Calculated properties

| compound | space group | case | method | remark | result |
|---|---|---|---|---|---|
| Au4Nb | I4/m, no. 87 | - | HSEsol | - | wavenumber of the lowest-lying optical phonon at the Brillouin zone centre (negative if imaginary) 87.28 cm⁻¹ |
| Mo2VTiO6 | R3, no. 146 | under biaxial strain of +2.4% in the (0001) plane | r2SCAN meta-GGA | doubtful: the cells may be in different spin or electronic states, so their differences needn't come from the stated change | near-Fermi-level density of states (DOS, window half-width ≈ 0.2 eV) 0.335 states/eV per atom; spin polarisation in the vicinity of the Fermi level 68.22 %; largest local magnetic moment (spin contribution) 1.499 μ_B; elastic strain energy 50.68 meV atom⁻¹; mean biaxial stress (tension positive) 1.386 GPa |
| Mg2Si2P3Bi | C2 | - | DFT (PBEsol) | - | hole eff. mass (directional harmonic avg.) 0.249 m0; VRH shear modulus G 24.77 GPa; polycrystalline Young's modulus (Hill) 65.36 GPa; Poisson's ratio (Hill) 0.320; longitudinal acoustic velocity (polycrystalline average) 5.045 km/s |
| Mg3Mn3Se4Te2 | P3m1 | +3% biaxial strain in the (0001) plane, other dimensions held | CHGNet 0.3.0+D3(BJ) (machine-learned potential) | not the ground state | elastic strain energy 12.22 meV atom⁻¹; mean biaxial stress (tension positive) 2.402 GPa |
| CaMgIn | P4/nmm | - | SCAN | - | near-Fermi-level density of states (DOS, window half-width ≈ 0.2 eV) 0.424 states/eV per atom |
| SnAgNaMgS4 | I-4, no. 82 | - | DFT (PBEsol) | - | electron band mass 0.21 m0 |
| ordered In0.5Al0.5Sb0.25As0.75 | P-4m2, no. 115 | uniaxially strained by -1.5% along [001] | PBEsol+D3+SOC | doubtful: the gap is so narrow that the bands may be crossed or inverted | computed Eg^dir 0.132 eV |
| TiWNbO9 | P3m1, no. 156 | - | r2SCAN meta-GGA | - | spin polarisation in the vicinity of the Fermi level -81.60 % |
| ordered Cs0.5Rb2.5AuBr2 | C2/m, no. 12 | under biaxial strain of -1.5% in the (001) plane | r2SCAN meta-GGA | - | elastic strain energy 0.924 meV atom⁻¹; mean biaxial stress (tension positive) -0.232 GPa |
| ZnInTlSiTe4 | I222, no. 23 | uniaxially strained by +1% along [100] | r2SCAN meta-GGA | - | elastic strain energy 0.522 meV atom⁻¹; uniaxial stress (+ tensile, − compressive) 0.541 GPa |
| AgAuIn4 | P4/mmm | on the lattice of NiAuIn4 | DFT (PBEsol) | - | near-Fermi-level density of states (DOS, window half-width ≈ 0.2 eV) 0.309 states/eV per atom; free-carrier plasma energy averaged over all directions 7.861 eV; Drude plasma frequency for light polarized in the basal plane 7.823 eV; Drude plasma energy ħω_p along the c axis 7.935 eV; direction-averaged resistivity scaling figure of merit (ρ0λ) 10.42 10⁻¹⁶ Ω m²; in-plane ρλ product 10.67 10⁻¹⁶ Ω m² |
| Ni5GeAl | P4/mmm | - | PET-OMat-S (machine-learned potential) | - | bulk modulus K 152 GPa |
| Zr3S3SeTe2 | Cm, no. 8 | +3% biaxial strain in (001), no Poisson relaxation | r2SCAN+D3(BJ) | - | average nearest-neighbor distance 2.687 Å; minimum distance from Zr to its nearest neighbors 2.584 Å; distance from zirconium to the furthest atom in its first coordination sphere 2.977 Å |
| CaCdZn2S4 | Amm2 | - | DFT (PBEsol) | - | speed of sound (shear waves, polycrystal) 1.769 km/s; θD from elastic constants 210.1 K |
| V2NiSi2 | P4/mbm | on the lattice of Ti2NiSi2 | r2SCAN meta-GGA | - | near-Fermi-level density of states (DOS, window half-width ≈ 0.2 eV) 0.826 states/eV per atom |
| Ru2YP2 | I4/mmm, no. 139 | - | SevenNet-0 (machine-learned potential) | without LO-TO splitting | top zone-centre optical mode 323 cm⁻¹ |
| Sc2GaAl2N5 | I-4m2 | - | HSE06 hybrid DFT | - | computed Eg^dir 3.769 eV |
| Be3Cd3S5Te | P3m1, no. 156 | - | WC | - | near-Fermi-level density of states (DOS, window half-width ≈ 0.4 eV) 0.071 states/eV per atom |
| Pt6TiIn | P4/mmm, no. 123 | - | rev-vdW-DF2 | - | E_form -0.66 eV per atom |
| Mo3V5 | Pmm2, no. 25 | - | DFT (PBEsol) | - | θD from elastic constants 396.3 K |
| ZnHg2SnS4 | I-42m, no. 121 | - | r2SCAN meta-GGA | - | V/N 25.7 Å3/atom |
| AgV | P4/nmm, no. 129 | - | revTPSS | doubtful: it includes the strain energy of another functional's geometry | E_form 0.22 eV per atom |
| CdAuCs2I | P4/nmm, no. 129 | at p = 6 GPa | DFT (PBEsol) | without LO-TO splitting | top zone-centre optical mode 138 cm⁻¹ |
| SnBaSSe | Pmm2, no. 25 | lattice parameters set to SrSnSSe values | HSE06 hybrid DFT | - | average nearest-neighbor distance 2.856 Å; mean Ba-site bond distance (CN = 6) 3.077 Å |
| AlPSiS | P3m1, no. 156 | - | rVV10 | - | wavenumber of the lowest-lying optical phonon at the Brillouin zone centre (negative if imaginary) 96.83 cm⁻¹ |
| YScIn2N4 | P4/mmm | +1.2% biaxial strain in the (001) plane | r2SCAN meta-GGA | without LO-TO splitting | top zone-centre optical mode 523 cm⁻¹ |
| Ca2PCl | R-3m, no. 166 | - | PET-OMat-S (machine-learned potential) | without LO-TO splitting | top zone-centre optical mode 266 cm⁻¹ |
| Sr2H3Br | P-3m1, no. 164 | - | r2SCAN meta-GGA | without LO-TO splitting | top zone-centre optical mode 1015 cm⁻¹ |
| Ir2YGeP | I4mm, no. 107 | - | DFT (PBEsol) | - | in-plane ρλ product 20.17 10⁻¹⁶ Ω m²; ρλ along the c-axis 11.63 10⁻¹⁶ Ω m²; Poisson's ratio (Hill) 0.288; longitudinal acoustic velocity (polycrystalline average) 5.106 km/s; speed of sound (shear waves, polycrystal) 2.784 km/s; θD from elastic constants 364.9 K |
| Co5Ta3 | Cmmm, no. 65 | - | HSE06 hybrid DFT | - | V/N 12.8 Å3/atom |
| CaY2Pt3 | P4/mmm | - | MACE-MPA-0 (machine-learned potential) | - | wavenumber of the lowest-lying optical phonon at the Brillouin zone centre (negative if imaginary) 46.14 cm⁻¹ |
| Mg2As2O7 (magnesium pyroarsenate) | C2/m, no. 12 | at p = 15 GPa | HSE06 hybrid DFT | - | computed Eg^dir 6.206 eV |